{"formula": "monoclinic As2 Ba1 O6", "sg": "C2/c", "case": "I_As (6-fold site), 1 out of 8", "xc": "optPBE-vdW", "computed max. energy gap near EF [eV]": 2.695, "computed gap between the highest occupied and lowest unoccupied levels [eV]": 2.695}